Within HSE06, the Nb_Hf–Ba_Hf pair in monoclinic HfO₂ [P2₁/c] (charge 0, spin 1/2, about C1 symmetry, nucleus: Hf with 7 O at 2.03 to 2.22 Å, 2.17 Å from the atom with the most spin) (remark: this charge is never the stable one; the isotropic part lacks core polarization) is found to have an isotropic component of the ¹⁷⁷Hf hyperfine tensor of -9.73 MHz and a ¹⁷⁷Hf anisotropic hyperfine parameter b (A∥ = a + 2b) of -0.54 MHz.